r²SCAN predicts that NaAgMoO4 in Pnma has an average electron effective mass of 0.88 mₑ. r²SCAN predicts that ScLiNa2Cl6 in R3 has an average electron effective mass of 17.00 mₑ. r2SCAN+rVV10 gives HoTbO2Br2 in P4mm an average electron effective mass of 0.58 mₑ. r2SCAN+U predicts that Y4MgMn3O12 in P-1 has an average electron effective mass of 1.20 mₑ. r²SCAN gives Ti3MgLa2Ca2O12 in P1 an average electron effective mass of 1.10 mₑ. r²SCAN gives Rb2KWO3F3 in Fmm2 an average electron effective mass of 5.60 mₑ. r2SCAN+rVV10 gives Sb2TeBr in R-3m an average electron effective mass of 0.15 mₑ. r²SCAN predicts that Sc6TeO12 in R-3 has an average electron effective mass of 2.50 mₑ. r2SCAN+U predicts that MgMnTi(PO4)3 in Cc has an average electron effective mass of 2.30 mₑ. r2SCAN+rVV10 predicts that CsAuI2Br2 in P21/c has an average electron effective mass of 2.60 mₑ. r2SCAN+U gives TaCrSr2O6 in I4/m an average electron effective mass of 0.70 mₑ. r2SCAN+rVV10 gives Sr6As3P in P21/c an average electron effective mass of 0.21 mₑ.